First-principles data

K2Zn2Be2Si3O11 (No. 74)
functional: DFT (r2SCAN)
lattice vibrational free energy at 50 K: 86 meV/atom
lattice vibrational free energy at 100 K: 84 meV/atom
lattice vibrational free energy at 200 K: 76 meV/atom
lattice vibrational free energy at 298 K: 61 meV/atom
lattice vibrational free energy at 600 K: -16 meV/atom
lattice vibrational free energy at 1000 K: -171 meV/atom

MnGeN2 (Pna21)
functional: DFT (r2SCAN)
lattice vibrational free energy at 50 K: 74 meV/atom
lattice vibrational free energy at 100 K: 73 meV/atom
lattice vibrational free energy at 200 K: 65 meV/atom
lattice vibrational free energy at 298 K: 51 meV/atom
lattice vibrational free energy at 600 K: -29 meV/atom
lattice vibrational free energy at 1000 K: -188 meV/atom

Ba4Hf3TiO12 (Amm2)
functional: DFT (r2SCAN)
lattice vibrational free energy at 50 K: 54 meV/atom
lattice vibrational free energy at 100 K: 51 meV/atom
lattice vibrational free energy at 200 K: 39 meV/atom
lattice vibrational free energy at 298 K: 17 meV/atom
lattice vibrational free energy at 600 K: -87 meV/atom
lattice vibrational free energy at 1000 K: -281 meV/atom

gallium molybdenum oxide GaMoO3 (No. 15)
functional: r²SCAN+U
lattice vibrational free energy at 50 K: 69 meV/atom
lattice vibrational free energy at 100 K: 68 meV/atom
lattice vibrational free energy at 200 K: 59 meV/atom
lattice vibrational free energy at 298 K: 44 meV/atom
lattice vibrational free energy at 600 K: -40 meV/atom
lattice vibrational free energy at 1000 K: -206 meV/atom

silver aluminum chromium selenide AgAlCr4Se8 (No. 216)
functional: DFT (r2SCAN)
lattice vibrational free energy at 50 K: 33 meV/atom
lattice vibrational free energy at 100 K: 30 meV/atom
lattice vibrational free energy at 200 K: 12 meV/atom
lattice vibrational free energy at 298 K: -16 meV/atom
lattice vibrational free energy at 600 K: -145 meV/atom
lattice vibrational free energy at 1000 K: -376 meV/atom

zinc hafnium nitride ZnHfN2 (No. 156)
functional: DFT (r2SCAN)
lattice vibrational free energy at 50 K: 62 meV/atom
lattice vibrational free energy at 100 K: 60 meV/atom
lattice vibrational free energy at 200 K: 49 meV/atom
lattice vibrational free energy at 298 K: 30 meV/atom
lattice vibrational free energy at 600 K: -65 meV/atom
lattice vibrational free energy at 1000 K: -246 meV/atom

BaAu2GeSe2S2 (No. 5)
functional: r²SCAN+rVV10
lattice vibrational free energy at 50 K: 27 meV/atom
lattice vibrational free energy at 100 K: 20 meV/atom
lattice vibrational free energy at 200 K: -7 meV/atom
lattice vibrational free energy at 298 K: -44 meV/atom
lattice vibrational free energy at 600 K: -200 meV/atom
lattice vibrational free energy at 1000 K: -468 meV/atom

yttrium manganese germanide YMnGe (No. 62)
functional: DFT (r2SCAN)
lattice vibrational free energy at 50 K: 28 meV/atom
lattice vibrational free energy at 100 K: 25 meV/atom
lattice vibrational free energy at 200 K: 5 meV/atom
lattice vibrational free energy at 298 K: -25 meV/atom
lattice vibrational free energy at 600 K: -162 meV/atom
lattice vibrational free energy at 1000 K: -403 meV/atom

HfH2S (No. 160)
functional: DFT (r2SCAN)
lattice vibrational free energy at 50 K: 124 meV/atom
lattice vibrational free energy at 100 K: 123 meV/atom
lattice vibrational free energy at 200 K: 116 meV/atom
lattice vibrational free energy at 298 K: 103 meV/atom
lattice vibrational free energy at 600 K: 39 meV/atom
lattice vibrational free energy at 1000 K: -92 meV/atom

SrCa2SbN (P4/mmm)
functional: DFT (r2SCAN)
lattice vibrational free energy at 50 K: 33 meV/atom
lattice vibrational free energy at 100 K: 29 meV/atom
lattice vibrational free energy at 200 K: 10 meV/atom
lattice vibrational free energy at 298 K: -20 meV/atom
lattice vibrational free energy at 600 K: -153 meV/atom
lattice vibrational free energy at 1000 K: -390 meV/atom

SrPdIrO6 (P-31c)
functional: DFT (r2SCAN)
lattice vibrational free energy at 50 K: 68 meV/atom
lattice vibrational free energy at 100 K: 66 meV/atom
lattice vibrational free energy at 200 K: 56 meV/atom
lattice vibrational free energy at 298 K: 39 meV/atom
lattice vibrational free energy at 600 K: -49 meV/atom
lattice vibrational free energy at 1000 K: -220 meV/atom

strontium copper indium selenide SrCuInSe3 (No. 11)
functional: r²SCAN+rVV10
lattice vibrational free energy at 50 K: 22 meV/atom
lattice vibrational free energy at 100 K: 16 meV/atom
lattice vibrational free energy at 200 K: -8 meV/atom
lattice vibrational free energy at 298 K: -45 meV/atom
lattice vibrational free energy at 600 K: -201 meV/atom
lattice vibrational free energy at 1000 K: -468 meV/atom

RbBrO4 (No. 62)
functional: DFT (r2SCAN)
lattice vibrational free energy at 50 K: 62 meV/atom
lattice vibrational free energy at 100 K: 56 meV/atom
lattice vibrational free energy at 200 K: 37 meV/atom
lattice vibrational free energy at 298 K: 9 meV/atom
lattice vibrational free energy at 600 K: -111 meV/atom
lattice vibrational free energy at 1000 K: -325 meV/atom

Bi2(SeO4)(TeO3)2 (No. 15)
functional: DFT (r2SCAN)
lattice vibrational free energy at 50 K: 61 meV/atom
lattice vibrational free energy at 100 K: 58 meV/atom
lattice vibrational free energy at 200 K: 43 meV/atom
lattice vibrational free energy at 298 K: 20 meV/atom
lattice vibrational free energy at 600 K: -86 meV/atom
lattice vibrational free energy at 1000 K: -283 meV/atom

indium gallium fluoride In2GaF5 (No. 15)
functional: r²SCAN+rVV10
lattice vibrational free energy at 50 K: 40 meV/atom
lattice vibrational free energy at 100 K: 35 meV/atom
lattice vibrational free energy at 200 K: 15 meV/atom
lattice vibrational free energy at 298 K: -14 meV/atom
lattice vibrational free energy at 600 K: -145 meV/atom
lattice vibrational free energy at 1000 K: -377 meV/atom

BiMnVO5 (P-1)
functional: r²SCAN+U
lattice vibrational free energy at 50 K: 64 meV/atom
lattice vibrational free energy at 100 K: 61 meV/atom
lattice vibrational free energy at 200 K: 50 meV/atom
lattice vibrational free energy at 298 K: 31 meV/atom
lattice vibrational free energy at 600 K: -65 meV/atom
lattice vibrational free energy at 1000 K: -247 meV/atom